First-principles data

transition-state theory on optB88-vdW//r2SCAN+rVV10 (no better than guessing on published processes) run on bare Mo(110) vs. amorphous Si3N4, NH2 and NH densities 4.3 and 4.3 nm⁻², initial uptake of MoCl5 after the inhibitor p-toluidine (100 Pa; a full layer wherever it stays), precursor at 10 Pa (remark: r2SCAN+rVV10 missed its lab check on sticking probabilities; first steps on ideal surfaces, not a film's selectivity; one patch of a glass that a learned potential made; the slab has a lower form; this approach missed its lab check on selectivity; uptake on Mo(110) may be too high; uptake on Si3N4 may be too high) finished: log10 uptake rate on Mo(110) minus log10 uptake rate on Si3N4 at 250 °C = 0.0, log10 uptake rate on Mo(110) minus log10 uptake rate on Si3N4 at 400 °C = 0.0, log10 uptake rate on Mo(110) minus log10 uptake rate on Si3N4 at 550 °C = -0.3